Calculated properties

Compound, Case, Theory, Remark, Activation energy (Ea) relative to the adsorbed reactant state [eV], "Transition-state level on the energy profile, with the gas-phase reactant as zero [eV]"
reaction Ir(EtCp)(chd)* → Ir(EtCp)* + chd* on Ir(111) precovered with 3.7 NH per nm², "1.61 nm² cell, chd: 1,3-cyclohexadiene", r²SCAN+rVV10//rev-vdW-DF2, the same calculation in rev-vdW-DF2 missed its lab check on clean surfaces' barriers; the layer has a lower arrangement that the search missed; the search may have missed a lower arrangement of the layer; DFT didn't follow the whole path, 1.66, 0.50